Calculated properties

Ag1 Ca1 In4 Mg2 [R-3m] was studied in DFT-r2SCAN, where its hyperbolic spectral bandwidth Δ(ħω) equals 0.00 eV and its average interband ε₂ between 800 and 2500 nm equals 68. Within DFT-r2SCAN, Nb3 S1 [I-42m] is found to have a hyperbolic spectral bandwidth Δ(ħω) of 0.00 eV and an average interband ε₂ between 800 and 2500 nm of 59. Within DFT-r2SCAN, LaZn5 [P6/mmm] is found to have a hyperbolic spectral bandwidth Δ(ħω) of 0.00 eV and an average interband ε₂ between 800 and 2500 nm of 36. Within DFT-r2SCAN, Ca2 Ga2 La1 Pd4 [C2/m] is found to have a hyperbolic spectral bandwidth Δ(ħω) of 0.00 eV and an average interband ε₂ between 800 and 2500 nm of 39. YMg2Cu2 [P21/m] was studied in DFT-r2SCAN, where its hyperbolic spectral bandwidth Δ(ħω) equals 0.00 eV and its average interband ε₂ between 800 and 2500 nm equals 35. ordered BaPt<sub>2</sub>In<sub>0.5</sub>Ga<sub>1.5</sub> [P-4m2] was studied in DFT-r2SCAN, where its hyperbolic spectral bandwidth Δ(ħω) equals 0.00 eV and its average interband ε₂ between 800 and 2500 nm equals 36. Ga1 Mg4 Zn3 [R-3m] was studied in DFT-r2SCAN, where its hyperbolic spectral bandwidth Δ(ħω) equals 0.00 eV and its average interband ε₂ between 800 and 2500 nm equals 54. Au1 Cu1 Y1 [Cmcm] was studied in DFT-r2SCAN, where its hyperbolic spectral bandwidth Δ(ħω) equals 0.00 eV and its average interband ε₂ between 800 and 2500 nm equals 32. Within DFT-r2SCAN, Pd3Zn4 [R-3m] is found to have a hyperbolic spectral bandwidth Δ(ħω) of 0.00 eV and an average interband ε₂ between 800 and 2500 nm of 33. Within DFT-r2SCAN, LaCr4N4 [I4/m] is found to have a hyperbolic spectral bandwidth Δ(ħω) of 0.28 eV and an average interband ε₂ between 800 and 2500 nm of 17. Hf4PSe5 [C2/m] was studied in DFT-r2SCAN, where its hyperbolic spectral bandwidth Δ(ħω) equals 0.51 eV and its average interband ε₂ between 800 and 2500 nm equals 4.2. Ba1 Ga1 Mg2 Zn1 [I4mm] was studied in DFT-r2SCAN, where its hyperbolic spectral bandwidth Δ(ħω) equals 0.00 eV and its average interband ε₂ between 800 and 2500 nm equals 28. In5Ga2Sn4 [C2/m] was studied in DFT-r2SCAN, where its hyperbolic spectral bandwidth Δ(ħω) equals 0.00 eV and its average interband ε₂ between 800 and 2500 nm equals 93. Mg [P6<sub>3</sub>/mmc] was studied in DFT-r2SCAN, where its hyperbolic spectral bandwidth Δ(ħω) equals 0.00 eV and its average interband ε₂ between 800 and 2500 nm equals 76. LaMgAu4Al2 [R-3m] was studied in DFT-r2SCAN, where its hyperbolic spectral bandwidth Δ(ħω) equals 0.00 eV and its average interband ε₂ between 800 and 2500 nm equals 45. Within DFT-r2SCAN, Ca1 Ga2 Ni4 [P4<sub>2</sub>/mnm] is found to have a hyperbolic spectral bandwidth Δ(ħω) of 0.00 eV and an average interband ε₂ between 800 and 2500 nm of 39. Au1 Co2 Si4 [R-3m] was studied in DFT-r2SCAN, where its hyperbolic spectral bandwidth Δ(ħω) equals 0.15 eV and its average interband ε₂ between 800 and 2500 nm equals 17. Within DFT-r2SCAN, Be2 Pd1 Zr2 [P4/mbm] is found to have a hyperbolic spectral bandwidth Δ(ħω) of 0.00 eV and an average interband ε₂ between 800 and 2500 nm of 37. Within DFT-r2SCAN, Ca3 Hf1 N8 Ta3 [R-3m] is found to have a hyperbolic spectral bandwidth Δ(ħω) of 0.00 eV and an average interband ε₂ between 800 and 2500 nm of 1.9. Ag1 Ba2 Pt1 [Amm2] was studied in DFT-r2SCAN, where its hyperbolic spectral bandwidth Δ(ħω) equals 0.00 eV and its average interband ε₂ between 800 and 2500 nm equals 9.7. Within DFT-r2SCAN, Cu1 Ru1 Zn1 [P4/nmm] is found to have a hyperbolic spectral bandwidth Δ(ħω) of 0.00 eV and an average interband ε₂ between 800 and 2500 nm of 39. Within DFT-r2SCAN, LaPdIn2 [Cmcm] is found to have a hyperbolic spectral bandwidth Δ(ħω) of 0.00 eV and an average interband ε₂ between 800 and 2500 nm of 33. Au5 Ge1 Sn1 [P4/mmm] was studied in DFT-r2SCAN, where its hyperbolic spectral bandwidth Δ(ħω) equals 0.00 eV and its average interband ε₂ between 800 and 2500 nm equals 42. SrNi6Zn6 [Immm] was studied in DFT-r2SCAN, where its hyperbolic spectral bandwidth Δ(ħω) equals 0.00 eV and its average interband ε₂ between 800 and 2500 nm equals 45. Nb2RhAu [P4/mmm] was studied in DFT-r2SCAN, where its hyperbolic spectral bandwidth Δ(ħω) equals 0.00 eV and its average interband ε₂ between 800 and 2500 nm equals 44. Within DFT-r2SCAN, Y3Ni7Cu2 [R-3m] is found to have a hyperbolic spectral bandwidth Δ(ħω) of 0.00 eV and an average interband ε₂ between 800 and 2500 nm of 56. Within DFT-r2SCAN, Ti2AgC [P63/mmc] is found to have a hyperbolic spectral bandwidth Δ(ħω) of 0.00 eV and an average interband ε₂ between 800 and 2500 nm of 41. Within DFT-r2SCAN, Ge1 Ni6 Sb1 [Pmm2] is found to have a hyperbolic spectral bandwidth Δ(ħω) of 0.00 eV and an average interband ε₂ between 800 and 2500 nm of 31. Within DFT-r2SCAN, Hf8 Pd3 Zn1 [P4/mmm] is found to have a hyperbolic spectral bandwidth Δ(ħω) of 0.00 eV and an average interband ε₂ between 800 and 2500 nm of 30. Within DFT-r2SCAN, Cu2 Sc1 Zn2 [I4/mmm] is found to have a hyperbolic spectral bandwidth Δ(ħω) of 0.00 eV and an average interband ε₂ between 800 and 2500 nm of 30. Within DFT-r2SCAN, Pt1 Si1 [I4/mcm] is found to have a hyperbolic spectral bandwidth Δ(ħω) of 0.00 eV and an average interband ε₂ between 800 and 2500 nm of 14. Within DFT-r2SCAN, Y2NiAu3Al4 [P-4m2] is found to have a hyperbolic spectral bandwidth Δ(ħω) of 0.00 eV and an average interband ε₂ between 800 and 2500 nm of 30.